Computed values

orthorhombic LaScO3(001)/cubic SrZrO3(110) heterojunction; r2SCAN+rVV10 with HSE06 band edges; valence band offset (LaScO3 relative to SrZrO3): 0.10 eV; conduction band offset (LaScO3 relative to SrZrO3): 1.09 eV
Sc substituting for Al or Ga at the Al0.5Ga0.5As/GaAs(001) interface, 0.78×10¹⁴ per cm²; r2SCAN; dopant energy at the interface relative to that in bulk GaAs: -0.10 eV; dopant energy at the interface relative to that in bulk Al0.5Ga0.5As: 0.04 eV; shift in band alignment of Al0.5Ga0.5As with respect to GaAs: 0.01 eV